With DFT-PBE, we obtain for ordered Hf0.5Ti0.5GeSi (space group No. 22) a ΔEf of -0.44 eV atom⁻¹. Calculations on the (100) surface plane of IrRh5 (space group No. 12) (6.6 Å thick film) with DFT-PBEsol (remark: doubtful: it includes the strain energy of another functional's geometry) yield a surface energy of 2.43 J/m². With SevenNet-l3i5 (machine-learned potential), we obtain for a neutral W-on-Mo antisite defect (site 1 of 2) in ordered W0.2Mo0.8C (space group No. 38) (30-site supercell, all Δμ = 0 relative to the elemental phases) a defect formation enthalpy ΔHf of -0.12 eV. Calculations on a Si-on-Al substitution in Heusler AlRu2Ti (on 1 of 8 sublattice sites) with PET-MAD-S 1.6 (machine-learned potential) yield a substitutional energy of -0.66 eV. With DFT-PBEsol, we obtain for the (001) surface plane of F6Li2Pt (space group No. 136) (18.3 Å thick film) an average nearest-neighbor distance of 1.948 angstrom, a slab thickness between the outermost nuclei of 16.73 angstrom and a smallest interatomic separation of 1.876 angstrom. With DFT (r2SCAN), we obtain for the (110) surface of InGaAlP3 (space group C2221) (5.3 Å film) a conduction band minimum below the vacuum level of 3.42 eV. Calculations on the (100) surface plane of Hg2MgTe3 (space group No. 119) (6.9 Å thick film) with PBE+D3 yield a conduction band minimum below the vacuum level of 3.73 eV. With DFT-PBEsol, we obtain for the (11-20) surface plane of MgN2Si (space group No. 166) (8.5 Å thick film) a conduction band minimum below the vacuum level of 2.26 eV. Calculations on ordered Al0.5In1.5PO5 (space group No. 1) with DFT (r2SCAN) yield a ΔEf of -2.27 eV atom⁻¹. Calculations on CrPtTe2 (space group No. 164) with HSEsol yield a magnetic moment of 0.93 μB/atom. Calculations on a Sb-on-Ge substitution (site 3 of 9) in ordered Si0.25Ge0.75 (space group No. 156) (on 1 of 36 sublattice sites) with DFT-PBEsol yield a unit-cell parameter a of 3.974 angstrom, a c of 19.57 angstrom, a mean distance between the dopant and its 4 nearest neighbours of 2.627 angstrom and a volumetric strain based on volume per atom of 1.425 %. Calculations on a 2D sheet of Bi5SbTe9 (space group No. 8) (1L) with PBE+D3(BJ) yield a cleavage energy Ecl of 0.45 J/m². Calculations on AlCoFeNi (space group No. 99) with PET-OMat-S (machine-learned potential) yield a bulk elastic modulus of 160 GPa. Calculations on the (100) surface plane of CGeMn2Y (space group No. 63) (3.7 Å thick film) with PET-OMat-S (machine-learned potential) yield a surface energy of 1.67 J/m². Calculations on a 2D sheet of Bi2S3 with DFT-PBE yield a calculated band gap of 1.07 eV. With DFT-PBE, we obtain for a neutral P monovacancy (site 2 of 4) in Al2AsGaP2 (space group No. 1) (24-site supercell) an average nearest-neighbor outward relaxation at the defect site of -0.112 angstrom and a max. displacement of host atoms of 0.558 angstrom. With HSE03, we obtain for the (11-20) surface plane of ordered PbS0.75Se0.25 (space group No. 166) (10.5 Å thick film) a conduction band minimum below the vacuum level of 4.21 eV. Calculations on C3Mo2W (space group No. 187) with r²SCAN+SOC (remark: doubtful: it includes the strain energy of another functional's geometry) yield a ΔEf of -0.20 eV atom⁻¹. Calculations on a 2D sheet of CuO2Sn (space group No. 99) (2L) with DFT (LDA) (remark: doubtful) yield an electron work function of 5.58 eV. With DFT-PBEsol, we obtain for the (110) surface plane of FeNi2 (space group No. 47) (8.1 Å thick film) an average nearest-neighbor distance of 2.423 angstrom, a slab thickness between the outermost nuclei of 6.044 angstrom and a smallest interatomic separation of 2.407 angstrom. With DFT-PBEsol, we obtain for O4TaTi (space group No. 51) a crystallographic density Dx of 4.595 g cm⁻³, an average nearest-neighbor distance of 1.879 angstrom, a unit-cell parameter a of 3.921 angstrom, a b-axis length of 6.380 angstrom, a c of 8.459 angstrom and a mean bond length at the Ta site for 5-fold coordination of 1.957 angstrom. With DFT (r2SCAN), we obtain for the (010) surface plane of AlLuN3Sc (space group No. 44) (9.0 Å thick film) an average nearest-neighbor distance of 2.128 angstrom, a slab thickness between the outermost nuclei of 6.981 angstrom and a smallest interatomic separation of 2.033 angstrom. With DFT-PBEsol, we obtain for the (010) surface plane of ordered Sn0.5Si0.5O2 (space group No. 65) (6.5 Å thick film) (remark: doubtful: it includes the strain energy of another functional's geometry) a surface energy of 1.09 J/m². As measured, InSb (F-43m) has an ionisation energy of 4.77 eV. Calculations on the (11-20) surface of wurtzite InSb (space group P63mc) (9.2 Å film) with DFT-PBEsol yield an IP of 4.80 eV.